Computed values

Q: What does r2SCAN meta-GGA give for the Ti-decorated bcc Mo Σ3(110) twist GB (one solute atom per 0.84 nm²) (remark: this method missed its lab check)?
A: The energy change on moving the solute from a substitutional site in bulk Mo to the most stable segregation site is 0.12 eV.